DFT results

ordered ZrNCl0.75Br0.25, 2D sheet by PBEsol -> hole effective mass m_h* harmonically averaged over directions 0.434 mₑ
PbAl2O4 (space group Ama2) by LDA (remark: doubtful) -> hole effective mass m_h* harmonically averaged over directions 1.690 mₑ